DFT results

crystal & case & theory & near-Fermi-level density of states (DOS, window half-width ≈ 0.4 eV) [states/eV per atom] \\
\hline
L21 NbRu₂Al & W_Nb center, 1 in 8 & DFT (r2SCAN) & 0.250 \\